DFT results

- TaWMo3S10 (tantalum tungsten molybdenum sulfide) (space group Cm), sheet, 2 layers thick: r²SCAN computed energy gap 0.00 eV
- Sc-Ni-Li-Al compound ScNiLiAl (space group Imm2): HSE06 computed energy gap 0.00 eV
- PdZrSb2 (palladium zirconium antimonide) (space group P4/nmm), (100) surface plane, slab thickness = 4.2 Å: r²SCAN computed energy gap 0.00 eV
- orthorhombic CsAgCl2: PBEsol computed energy gap 2.22 eV; vs measured: optical gap = 4.38 eV (powder, indirect, microcrystals grown with NaCl additive (Na/Ag = 0.5), Tauc plot)
- BeAg2SnSe4 (beryllium silver tin selenide) (space group I-4): N12-SX computed energy gap 1.37 eV
- Y2Ru4BCP2 (space group C2/m): HSE06 computed energy gap 0.00 eV
- Nb-Co compound NbCo3 (space group R-3m), (0001) surface plane, slab thickness = 14.4 Å: PBEsol computed energy gap 0.00 eV
- Hf2N2Se (space group Immm), (010) surface plane, slab thickness = 12.3 Å: r²SCAN computed energy gap 2.56 eV
- ZnS2C2O6F6 (space group R-3), sheet, 2 layers thick: HSE06+D3 computed energy gap 8.13 eV
- AlIn2Sb3 (aluminum indium antimonide) (space group Imm2): SOGGA computed energy gap 0.00 eV
- MgLaPd2Al (space group P4/nmm): HISS computed energy gap 0.00 eV
- Hf3Nb2C3N2 (space group I4/mmm), (001) surface plane, slab thickness = 11.3 Å: HSE06 computed energy gap 0.00 eV
- Ta-Nb-Co compound TaNbCo2 (space group P21/m), (010) surface plane, slab thickness = 7.8 Å: LDA computed energy gap 0.00 eV
- ZrGe3O8 (space group P2): HISS computed energy gap 6.11 eV
- GaN (gallium nitride): r2SCAN0 computed energy gap 4.15 eV; vs measured: band gap = 3.5 eV (wurtzite, 300 K)
- Ga3NPSb (space group Cm): HISS computed energy gap 0.00 eV